Computed values

formula & symmetry & method & CBM effective mass [mₑ] \\
\hline
GeLuNO2 & Imma & TASK & 0.74 \\
Rb2H2S & C2/c & DFT-PBEsol & 0.58 \\
AgF6GaRb2 & P-3m1 & DFT-PBEsol & 0.61 \\
Ca2Ge3O8 & C2/m & DFT-PBEsol & 0.38 \\